Q: What does r2SCAN give for CaTaN$_2$ (Fd$\bar{3}$m)?
A: The volume is 12 Å3/atom.

Q: What does r2SCAN give for Sr$_2$LaV$_2$O$_7$ (I4/mmm)?
A: The volume is 13 Å3/atom.